DFT results

[SCAN] Au2O3Cl in R-3m (remark: doubtful): average DOS within approximately ±0.4 eV of the Fermi level = 0.805 states/eV per atom